Calculated properties

When Cd1 S1 Sn1 Te1 in P4/mmm, tetragonal (in the unit cell of PbSnSTe) is calculated with revPBE, the computed band gap is 0.00 eV.

When Mo1 S1 Se3 W1 in P3m1, trigonal is calculated with optB88-vdW, the computed band gap is 0.68 eV.